DFT results

formula & space group & functional & remark & top zone-centre optical mode [cm⁻¹] \\
\hline
Li3NpSe4 & #69 & SevenNet-l3i5 (machine-learned potential) & without LO-TO splitting & 275 \\
KAu2AsO4 & I222 & MACE-MPA-0 (machine-learned potential) & without LO-TO splitting & 688 \\
InAl4Sb5 & Imm2 & PET-OMat-S (machine-learned potential) & without LO-TO splitting & 308 \\
Mg2Y3Tl & #164 & WC & without LO-TO splitting & 233 \\
LaTa2Si2 & #139 & PET-OMAD-S (machine-learned potential) & without LO-TO splitting & 353 \\
Ru2Ni9As & #123 & PET-OMat-S (machine-learned potential) & without LO-TO splitting & 255 \\
CsZnP & #187 & DFT-PBEsol & without LO-TO splitting & 314 \\
Tl2NaSmCl6 & #225 & DFT-PBEsol & without LO-TO splitting & 290 \\